Computed values

Hf2V2O8(SO4) (space group Cc) was studied in r2SCAN meta-GGA, where its mean Bader charge (Hf) equals 2.81 e, its mean Bader charge (V) equals 2.33 e, its mean Bader charge (S) equals 4.16 e and its mean Bader charge (O) equals -1.20 e.

Within r2SCAN meta-GGA, rhombohedral Ba2CaSbO6 (space group R-3, rhombohedral) is found to have a mean Bader charge (Ba) of 1.60 e, a mean Bader charge (Ca) of 1.57 e, a mean Bader charge (Sb) of 3.06 e and a mean Bader charge (O) of -1.30 e.

monoclinic K2Rh2GeO6 (space group C2/m, monoclinic) was studied in r2SCAN meta-GGA, where its mean Bader charge (K) equals 0.85 e, its mean Bader charge (Rh) equals 1.32 e, its mean Bader charge (Ge) equals 2.38 e and its mean Bader charge (O) equals -1.12 e.

Within r2SCAN meta-GGA, orthorhombic ZrZn2Ge2 (space group Cmcm, orthorhombic) is found to have a mean Bader charge (Zr) of 1.47 e, a mean Bader charge (Zn) of 0.02 e and a mean Bader charge (Ge) of -0.76 e.

Within r2SCAN meta-GGA, Sc5TiRh6 (space group Cmmm) is found to have a mean Bader charge (Sc) of 1.58 e, a mean Bader charge (Ti) of 1.48 e and a mean Bader charge (Rh) of -1.56 e.

Within r2SCAN+rVV10, P2N7H12Br (space group P-1) is found to have a mean Bader charge (P) of 3.68 e, a mean Bader charge (N) of -1.72 e, a mean Bader charge (H) of 0.45 e and a mean Bader charge (Br) of -0.74 e.

Within r2SCAN meta-GGA, tetragonal YMgSn2 (space group P4/mmm, tetragonal) is found to have a mean Bader charge (Y) of 1.46 e, a mean Bader charge (Mg) of 1.38 e and a mean Bader charge (Sn) of -1.42 e.

Within r2SCAN meta-GGA, monoclinic HfPt3Al (space group C2/m, monoclinic) is found to have a mean Bader charge (Hf) of 1.94 e, a mean Bader charge (Pt) of -1.31 e and a mean Bader charge (Al) of 1.98 e.

Within r2SCAN+rVV10, orthorhombic TlAg2TaS4 (space group Ama2, orthorhombic) is found to have a mean Bader charge (Tl) of 0.70 e, a mean Bader charge (Ag) of 0.36 e, a mean Bader charge (Ta) of 1.97 e and a mean Bader charge (S) of -0.85 e.

hexagonal CaMg2Al6O12 (space group P-6, hexagonal) was studied in r2SCAN meta-GGA, where its mean Bader charge (Ca) equals 1.56 e, its mean Bader charge (Mg) equals 1.76 e, its mean Bader charge (Al) equals 2.58 e and its mean Bader charge (O) equals -1.72 e.

monoclinic Sc4Mo2Zn3C3 (space group C2/c, monoclinic) was studied in r2SCAN meta-GGA, where its mean Bader charge (Sc) equals 1.61 e, its mean Bader charge (Mo) equals 0.79 e, its mean Bader charge (Zn) equals -0.83 e and its mean Bader charge (C) equals -1.84 e.

Within r2SCAN meta-GGA, tetragonal ZrCoRhSi2 (space group I-4m2, tetragonal) is found to have a mean Bader charge (Zr) of 1.71 e, a mean Bader charge (Co) of -0.38 e, a mean Bader charge (Rh) of -1.49 e and a mean Bader charge (Si) of 0.08 e.

Within r2SCAN meta-GGA, hexagonal Pt2As (space group P63/mmc, hexagonal) is found to have a mean Bader charge (Pt) of -0.22 e and a mean Bader charge (As) of 0.44 e.

Within r2SCAN meta-GGA, trigonal AgPd2Te3 (space group P-3m1, trigonal) is found to have a mean Bader charge (Ag) of 0.25 e, a mean Bader charge (Pd) of -0.19 e and a mean Bader charge (Te) of 0.04 e.

orthorhombic V2NiGa (space group Immm, orthorhombic) was studied in r2SCAN meta-GGA, where its mean Bader charge (V) equals 0.64 e, its mean Bader charge (Ni) equals -0.86 e and its mean Bader charge (Ga) equals -0.41 e.

Within r2SCAN+rVV10, orthorhombic PdGeTe4 (space group Cmc21, orthorhombic) is found to have a mean Bader charge (Pd) of -0.22 e, a mean Bader charge (Ge) of 0.43 e and a mean Bader charge (Te) of -0.05 e.

Within r2SCAN+rVV10, hexagonal Cs3Zr2Cl9 (space group P63/mmc, hexagonal) is found to have a mean Bader charge (Cs) of 0.88 e, a mean Bader charge (Zr) of 1.98 e and a mean Bader charge (Cl) of -0.73 e.

monoclinic ordered Rb2Ge0.5Si0.5S3 (space group Cm, monoclinic) was studied in r2SCAN+rVV10, where its mean Bader charge (Rb) equals 0.83 e, its mean Bader charge (Ge) equals 1.42 e, its mean Bader charge (Si) equals 2.67 e and its mean Bader charge (S) equals -1.23 e.

Within r2SCAN meta-GGA, tetragonal ScCuIn2 (space group I4/mmm, tetragonal) is found to have a mean Bader charge (Sc) of 1.44 e, a mean Bader charge (Cu) of -0.67 e and a mean Bader charge (In) of -0.39 e.

triclinic C16H24Br2N4O2S2 (space group P-1, triclinic) was studied in r2SCAN+rVV10, where its mean Bader charge (C) equals 0.18 e, its mean Bader charge (H) equals 0.24 e, its mean Bader charge (O) equals -1.23 e, its mean Bader charge (N) equals -1.33 e, its mean Bader charge (S) equals 0.32 e and its mean Bader charge (Br) equals -0.73 e.

Within r2SCAN+rVV10, orthorhombic Ag2SeBr5 (space group Cmcm, orthorhombic) is found to have a mean Bader charge (Ag) of 0.53 e, a mean Bader charge (Se) of 0.62 e and a mean Bader charge (Br) of -0.34 e.

Within r2SCAN meta-GGA, tetragonal GaGeV8S16 (space group P-4m2, tetragonal) is found to have a mean Bader charge (Ga) of 1.31 e, a mean Bader charge (Ge) of 1.37 e, a mean Bader charge (V) of 1.49 e and a mean Bader charge (S) of -0.91 e.

Within r2SCAN meta-GGA, Pd5AuAl (space group P4/mmm) is found to have a mean Bader charge (Pd) of -0.37 e, a mean Bader charge (Au) of -0.17 e and a mean Bader charge (Al) of 2.04 e.

triclinic Cu5Au4Al (space group P-1, triclinic) was studied in r2SCAN meta-GGA, where its mean Bader charge (Cu) equals 0.20 e, its mean Bader charge (Au) equals -0.72 e and its mean Bader charge (Al) equals 1.86 e.

monoclinic C8H20N10Ni (space group P21/c, monoclinic) was studied in r2SCAN+rVV10, where its mean Bader charge (Ni) equals 0.96 e, its mean Bader charge (C) equals 0.99 e, its mean Bader charge (N) equals -1.28 e and its mean Bader charge (H) equals 0.19 e.

Sc5Au4Al (space group P4/mmm) was studied in r2SCAN meta-GGA, where its mean Bader charge (Sc) equals 1.59 e, its mean Bader charge (Au) equals -1.70 e and its mean Bader charge (Al) equals -1.16 e.

Within r2SCAN+rVV10, LiSr2LaTe4 (space group P2/m) is found to have a mean Bader charge (Li) of 0.92 e, a mean Bader charge (Sr) of 1.47 e, a mean Bader charge (La) of 1.76 e and a mean Bader charge (Te) of -1.40 e.

Within r2SCAN meta-GGA, PdAu4Zn (space group C2/m) is found to have a mean Bader charge (Pd) of -0.01 e, a mean Bader charge (Au) of -0.18 e and a mean Bader charge (Zn) of 0.71 e.

Within r2SCAN meta-GGA, hexagonal U2ReSi3 (space group P63/mmc, hexagonal) is found to have a mean Bader charge (U) of 0.96 e, a mean Bader charge (Re) of -0.80 e and a mean Bader charge (Si) of -0.38 e.

Within r2SCAN meta-GGA, tetragonal NaPbPdF6 (space group P42nm, tetragonal) is found to have a mean Bader charge (Na) of 0.91 e, a mean Bader charge (Pb) of 1.65 e, a mean Bader charge (Pd) of 1.61 e and a mean Bader charge (F) of -0.70 e.

orthorhombic Nb5NiRu6 (space group Immm, orthorhombic) was studied in r2SCAN meta-GGA, where its mean Bader charge (Nb) equals 1.24 e, its mean Bader charge (Ni) equals -0.22 e and its mean Bader charge (Ru) equals -1.00 e.

Ag2CuBr2Cl (space group Cmc21) was studied in r2SCAN+rVV10, where its mean Bader charge (Ag) equals 0.49 e, its mean Bader charge (Cu) equals 0.60 e, its mean Bader charge (Br) equals -0.49 e and its mean Bader charge (Cl) equals -0.60 e.